DFT results

CdLaLiP<sub>2</sub> in Pmmm
functional: PET-OMat-S (machine-learned potential)
atomic volume: 20.2 Å³ per atom

Cs3Ag2Cl5 in P4/mmm
functional: DFT (LDA)
atomic volume: 25.1 Å³ per atom